Calculated properties

Compound  Symmetry  System  Theory  Remark  Substitution energy [eV]
Mg₂TiGa intermetallic  #123  Mo incorporated on the Ti sublattice (Mo_Ti), sublattice concentration 1/8  rMS-RPBEl  doubtful: it includes the strain energy of another functional's geometry  0.95
TaWSSe3  Cm  Sb substituting for Se (site 1 of 6), 1 in 12  rev-vdW-DF2  doubtful: it includes the strain energy of another functional's geometry  1.91
TaZn₇ intermetallic  #225  In incorporated on the Zn sublattice (In_Zn) (next to 12 Zn), sublattice concentration 1/28  r2SCAN+SOC  -  0.31
MgSe₄SiTl₂  #121  P incorporated on the Se sublattice (P_Se), sublattice concentration 1/16  HSE06  doubtful: it includes the strain energy of another functional's geometry  2.54
iron monoboride (FeB)  #63  Bi incorporated on the Fe sublattice (Bi_Fe), sublattice concentration 1/12  SevenNet-l3i5 (machine-learned potential)  -  5.98
Sr₂Pt₄CuAl₃ intermetallic  #115  Zn incorporated on the Al sublattice (Zn_Al) (4-fold site), sublattice concentration 1/12  r²SCAN  -  0.56
indium tin oxide In₄Sn₃O₁₂  #1  Hg incorporated on the In sublattice (Hg_In) (site 3 of 4), sublattice concentration 1/8  MACE-MPA-0 (machine-learned potential)  -  3.79
Y2Pd5Cu5  Pmmm  Zr substituting for Y (18-fold site), 1 in 4  r²SCAN  -  1.38
Rb2TiBr6  Fm-3m  In substituting for Ti, 1 in 4  LDA  doubtful: it includes the strain energy of another functional's geometry  3.26
LaZnC  C2/m  Mg substituting for Zn, 1 in 8  vdW-DF-C09  doubtful: it includes the strain energy of another functional's geometry  0.77
zirconium cobalt silicide Zr₃CoSi₃  #12  Ta incorporated on the Zr sublattice (Ta_Zr) (7-fold site), sublattice concentration 1/18  LDA  doubtful: it includes the strain energy of another functional's geometry  1.07
SiBi4Te7  P-3m1  Sb substituting for Bi (site 1 of 2), 1 in 16  optB86b-vdW  doubtful: it includes the strain energy of another functional's geometry  0.26
barium orthothiosilicate (Ba₂SiS₄)  #11  Al incorporated on the Si sublattice (Al_Si), sublattice concentration 1/4  r²SCAN  -  0.67
CaNbPd₆ intermetallic  #123  La incorporated on the Ca sublattice (La_Ca), sublattice concentration 1/4  rev-vdW-DF2  doubtful: it includes the strain energy of another functional's geometry  -0.73
indium gallium aluminum phosphide In₂GaAlP₄  #38  Si incorporated on the P sublattice (Si_P) (next to 2 Ga and 2 In), sublattice concentration 1/24  r²SCAN  -  2.02
A15 Nb₃Pt  #223  Mo incorporated on the Pt sublattice (Mo_Pt), sublattice concentration 1/8  PBEsol  -  1.22
SrTaIr2Al  I-4m2  Zn substituting for Al, 1 in 5  HSE06  doubtful: it includes the strain energy of another functional's geometry  1.13
BInP₂  #156  Cd incorporated on the In sublattice (Cd_In) (site 1 of 2), sublattice concentration 1/8  r²SCAN  -  0.01
B2 iron monosilicide  -  Pt incorporated on the Fe sublattice (Pt_Fe), sublattice concentration 1/16  r²SCAN  -  1.53
tantalum tungsten selenide Ta₄WSe₁₀  -  Bi incorporated on the Ta sublattice (Bi_Ta) (site 4 of 4) in a sheet, sublattice concentration 1/8  r²SCAN  -  3.40
BaF₅ISn₂  #51  O incorporated on the F sublattice (O_F) (site 3 of 3), sublattice concentration 1/20  PBEsol  -  3.03
lithium copper indium selenide LiCuIn₂Se₄  #121  Sn incorporated on the In sublattice (Sn_In), sublattice concentration 1/8  rev-vdW-DF2  doubtful: it includes the strain energy of another functional's geometry  0.88
InGa3TeSe3  P3m1  I substituting for Te, 1 in 4  HSE06+D3(BJ)  doubtful: it includes the strain energy of another functional's geometry  0.78
B2NP  Pmc21  Te substituting for P, 1 in 16  r2SCAN+SOC  doubtful: the cell isn't fully relaxed  5.98
La₅Rh₂Au intermetallic  #69  Ru incorporated on the Rh sublattice (Ru_Rh), sublattice concentration 1/8  SevenNet-0 (machine-learned potential)  -  0.86
indium gallium aluminum nitride InGa₅Al₂N₈  #21  P incorporated on the N sublattice (P_N) (next to 1 Al, 2 Ga and 1 In), sublattice concentration 1/16  LDA  doubtful: it includes the strain energy of another functional's geometry  3.25
Sr₂CuZn₇ intermetallic  #21  Ni incorporated on the Zn sublattice (Ni_Zn) (site 4 of 5), sublattice concentration 1/21  vdW-DF-cx  doubtful: it includes the strain energy of another functional's geometry  0.24
Zr5Pb3Se  P63/mcm  S substituting for Se, 1 in 4  PET-OMat-S (machine-learned potential)  -  -0.77
tantalum molybdenum nitride TaMoN  #129  vanadium incorporated on the Ta sublattice, sublattice concentration 1/8  r²SCAN  -  0.43
lithium aluminum gallium oxide Li₃AlGa₂O₆  #12  Ni incorporated on the Li sublattice (Ni_Li) (site 2 of 2), sublattice concentration 1/12  PBEsol  -  4.82
Ba₂Br₂Cu₃O₄  #69  Ga incorporated on the Cu sublattice (Ga_Cu) (site 1 of 2), sublattice concentration 1/9  SevenNet-l3i5 (machine-learned potential)  -  -2.27
GeO₈Zr₃  #121  Cu incorporated on the Zr sublattice (Cu_Zr) (4-fold site), sublattice concentration 1/12  r2SCAN+rVV10  -  12.15